First-principles data

Ni(111) on BN(0001) (layered boron nitride structure) was studied in r2SCAN+rVV10, where its equilibrium interface separation d_eq equals 3.18 angstrom.